transition-state theory on optB88-vdW//r²SCAN+rVV10 run on amorphous SiO2 with 4.1 OH/nm², reaction O-H* + HfCp2Cl2 → O-Hf(C5H5)2Cl* + HCl (HfCp2Cl2 = dichlorobis(cyclopentadienyl)hafnium) at a full inhibitor layer of (dimethylamino)trimethylsilane (bound by SiMe3(NMe2) + H* → SiC3H9* + C2H7N; 2.8 per nm²), less one molecule per cell,, A = 1.45 nm², P = 10 Pa (remark: not checked against measurements; one patch of a glass that a learned potential made; the slab has a lower form; with estimated vibrations) finished: Arrhenius activation energy of the reaction from the adsorbed state at 250 °C = 1.41 eV, log k (base 10, k in s⁻¹) for the surface reaction from the adsorbed state at 250 °C = -1.8, lg(k_rev/s⁻¹), T = 250 °C = 11.9, Ea,des of the gaseous product at 250 °C (Arrhenius) = 0.34 eV, log10 of the desorption rate constant of the gaseous product in s⁻¹ at 250 °C = 12.3, log10 of the reaction probability at 250 °C = -10.0
transition-state theory on HSE06-D3(BJ)//r²SCAN+rVV10 run on (0001) surface of β-Si3N4 with 6.0 OH and 6.0 NH groups per square nanometre, reaction O-H* + HfCl4 → O-HfCl3* + HCl at a full inhibitor layer of bis(dimethylamino)dimethylsilane (bound by SiMe2(NMe2)2 + H* → SiC4H12N* + C2H7N; 2.0 per nm²), less one molecule per cell,, A = 1.50 nm², P = 10 Pa (remark: not checked against measurements; from a constrained structure, not a true saddle; the slab has a lower form; with estimated vibrations) finished: Arrhenius activation energy of the reaction from the adsorbed state at 250 °C = 1.57 eV, log k (base 10, k in s⁻¹) for the surface reaction from the adsorbed state at 250 °C = -2.0, log10 of the reaction probability at 250 °C = -2.3